DFT results

Formula; Space group; System; Functional; Remark; Result
Zr₂TiVS₈; P3̄m1; neutral titanium-on-zirconium antisite defect, 36-atom cell; rVV10; -; net spin moment of the cell 3 μB
Ga5AlP3As3; P3m1; neutral As vacancy (site 1 of 3), 36-atom cell; EV93; doubtful; net spin moment of the cell 0.971 μB
V2WMoTe8; P3m1; Ta substituting for Mo, 1 in 4; rVV10; doubtful: the moment doesn't fit the electron count, so bands are partly filled on this k-mesh; "net spin moment of the cell 7.473 μB; largest spin moment on one atom 1.038 μB"
CsVN₂; Fd3̄m; neutral vanadium vacancy, 32-atom cell; r²SCAN+rVV10; -; "net spin moment of the cell 5 μB; largest spin moment on one atom 0.463 μB"
LiBa₄Ta₃O₁₂; Im3̄m; neutral tantalum vacancy, 40-atom cell; r²SCAN+D3(BJ)-ATM; -; "net spin moment of the cell 5 μB; largest spin moment on one atom 0.979 μB"
Co₃Sn₂Se₂; R3̄m; substitutional gallium impurity at the tin site (8-fold site), 1 in 8; PBEsol; doubtful; net spin moment of the cell 2.341 μB
Hf3ZrSe5Te3; P1; Nb substituting for Hf (next to 4 Se and 2 Te), 1 in 6; r2SCAN; doubtful; "net spin moment of the cell 0.917 μB; largest spin moment on one atom 0.681 μB"
Ga₄P₃As; P222₁; substitutional germanium impurity at the arsenic site, 1 in 4; r2SCAN; doubtful; "net spin moment of the cell 0.222 μB; largest spin moment on one atom 0.051 μB"
AgCrTiS4; P2; neutral S vacancy (next to 2 Ag, 1 Cr and 2 Ti), 28-atom cell; PBEsol; -; "net spin moment of the cell 12 μB; largest spin moment on one atom 2.639 μB"
ZnSnF₆; R3̄; substitutional gallium impurity at the tin site, 1 in 4; HSEsol; -; "net spin moment of the cell 1 μB; largest spin moment on one atom 0.097 μB"
Be₂Zn₃S₃Se₂; R3m; neutral zinc vacancy (next to 3 S and 1 Se), 70-atom cell; PBEsol; doubtful: the moment doesn't fit the electron count, so bands are partly filled on this k-mesh; "net spin moment of the cell 0.999 μB; largest spin moment on one atom 0.071 μB"
Ag₅InF₈; I4̄; neutral silver vacancy (11-fold site), 28-atom cell; LDA; -; "net spin moment of the cell 1 μB; largest spin moment on one atom 0.394 μB"
WMo₃S₄Te₄; Pmm2; neutral molybdenum-on-tellurium antisite defect (next to 3 Mo), 24-atom cell; LDA; -; "net spin moment of the cell 2.002 μB; largest spin moment on one atom 1.338 μB"
NaLiH₂S₂; C2; substitutional arsenic impurity at the sulfur site, 1 in 8; PBEsol+D3; -; net spin moment of the cell 1 μB
Cs5Br3I2; C2/m; S substituting for I, 1 in 6; r²SCAN+D3(BJ); -; "net spin moment of the cell 1 μB; largest spin moment on one atom 0.918 μB"
K₃AlO₃; C2/m; neutral aluminum vacancy, 28-atom cell; r2SCAN; -; "net spin moment of the cell 3 μB; largest spin moment on one atom 0.915 μB"